Calculated properties

rhombohedral Hg1 S2 Zn1 in R3m by Stillinger-Weber (force field) → min. optical phonon freq. at Γ (imag. as negative) 74.73 cm^-1
Zn2STe in P3m1 by Stillinger-Weber (force field) → min. optical phonon freq. at Γ (imag. as negative) 84.84 cm^-1